Formula, Symmetry, experiment, Functional, Remark, ΔEf [eV atom⁻¹]
Zr3S, P6322, -, DFT-LDA, -, -0.92
ordered In0.6Ga0.2Al0.2N, "Cm, monoclinic", -, SevenNet-l3i5 (machine-learned potential), -, -0.31
WC-type WN, -, "formation enthalpy = -24.5 kJ/mol (δ, WC-type, 298 K)", GGA-PBE, -, -0.09
TmFe4Zn8, "Fmm2, orthorhombic", -, GGA-PBE, -, -0.09
CdSnZnO3, P4mm, -, rev-vdW-DF2, -, -1.12
AlB12C2, R-3m, -, DFT-LDA, doubtful: it includes the strain energy of another functional's geometry, -0.04
ordered LiTa0.5Nb0.5PF, "P-6m2, hexagonal", -, GGA-PBEsol, -, -1.10
ordered Sn0.5Ge0.5O2, "Immm, orthorhombic", -, GGA-PBEsol, doubtful: it includes the strain energy of another functional's geometry, -1.75